Calculated properties

Crystal & Symmetry & Method & Shear modulus G [GPa] & Young modulus [GPa] \\
\hline
HfTi2B6 & R-3m & r2SCAN meta-GGA & 258 & 581 \\